Calculated properties

AgCdGaSe3 [Cm] | r²SCAN+rVV10 | K0 57 GPa
BaAg3In3 [Pmmn] | r2SCAN | K0 56 GPa
Tl3PbBi [C2/m] | r²SCAN+rVV10 | K0 35 GPa
Na3MnO4 [Pmn21] | r²SCAN+U | K0 51 GPa